Calculated properties

According to r2SCAN+rVV10, a freestanding (001)-oriented rutile GeO$_{2}$ (P42/mnm) film 10 cation layers thick (2×2 cell, with 8 H2O taken up on each face per 78 Å² cell) (remark: not checked against measurements) has a cation layer 1–2 spacing change vs. bulk (layer 1 at surface, avg. of both sides) of 3.8 %, a cation layer 2–3 spacing change vs. bulk (layer 1 at surface, avg. of both sides) of -1.6 %, a cation layer 3–4 spacing change vs. bulk (layer 1 at surface, avg. of both sides) of 1.0 %, a cation layer 4–5 spacing change vs. bulk (layer 1 at surface, avg. of both sides) of -0.6 % and a cation layer 5–6 spacing change vs. bulk (layer 1 at surface, avg. of both sides) of 0.6 %.

According to r2SCAN+rVV10, a free-standing (110) film of 8 cation layers cut from monoclinic (P21/c) Hf0.5Zr0.5O2 (Hf and Zr in alternate planes, with 1 × (O added as a peroxide) on each face per 38 Å² cell) (remark: not checked against measurements) has a cation layer 1–2 spacing change vs. bulk (layer 1 on the higher-E$_{vac}$ side) of -18.4 %, a cation layer 2–3 spacing change vs. bulk (layer 1 on the higher-E$_{vac}$ side) of 7.4 %, a cation layer 3–4 spacing change vs. bulk (layer 1 on the higher-E$_{vac}$ side) of -4.5 %, a cation layer 4–5 spacing change vs. bulk (layer 1 on the higher-E$_{vac}$ side) of 2.6 %, a cation layer 5–6 spacing change vs. bulk (layer 1 on the higher-E$_{vac}$ side) of -4.4 % and a cation layer 6–7 spacing change vs. bulk (layer 1 on the higher-E$_{vac}$ side) of 7.2 %.